crystal, symmetry, system, theory, remark, surface formation energy [J/m^2]
Ta3Cu2Al3, P3m1, "(11-20) surface, 6.5 Å film", DFT (PBEsol), -, 1.85
Mg5 Mn1 Pt6, "Immm, No. 71", "(001) face, 18.7-Å-thick slab", HSE06 hybrid DFT, doubtful: it includes the strain energy of another functional's geometry, 1.56
LaZr8, I4/mmm, "(001) surface, 9.0 Å film", HSE06 hybrid DFT, doubtful: it includes the strain energy of another functional's geometry, 1.33
ordered NaCl0.8Br0.2, "C2/m, No. 12", "(010) face, 4.0-Å-thick slab", PBEsol+D3(BJ), doubtful: it includes the strain energy of another functional's geometry, 0.44
Co1 Cu1 Ni1, "P4/nmm, No. 129", "(100) face, 3.7-Å-thick slab", r2SCAN meta-GGA, doubtful: it includes the strain energy of another functional's geometry, 2.27
La4N2O3, C2/m, "(010) surface, 3.7 Å film", DFT (PBEsol), -, 0.83
α-thorium(IV) chloride, -, "(110) face, 9.1-Å-thick slab", PET-OMat-S (machine-learned potential), -, 0.11
In1 Ir1 O4, "I41md, No. 109", "(110) face, 7.0-Å-thick slab", DFT (PBEsol), -, 1.26